First-principles data

Task: estimate the PBE result for WIr(101) (P4/mmm).
Answer: work function Φ 5.19 eV

Task: estimate the r2SCAN result for RaNiSi(100) (Cmce) (spin-restricted).
Answer: work function Φ 1.52 eV

Task: estimate the PBE result for SrNi2(111) (Fd-3m) (spin-restricted).
Answer: work function Φ 2.33 eV

Q: What does PBE give for hcp Ru(10-11) (P6_3/mmc)?
A: The work function Φ is 4.92 eV.
In the lab, Ru (P63/mmc) shows a work function of 4.52 eV (mean of literature values, surface cleanliness less certain).

Q: What does r2SCAN give for CaMgNi(10-10) (P-62m) (spin-restricted)?
A: The work function Φ is 2.68 eV.

Q: What does PBE give for LiSrPt(10-11) (P6_3/mmc)?
A: The work function Φ is 2.75 eV.

Q: What does PBE give for CsCl-type LaMg(211)?
A: The work function Φ is 3.08 eV.

Task: estimate the r2SCAN result for the (101) surface of YbPt2Si2 (I4/mmm).
Answer: work function Φ 3.37 eV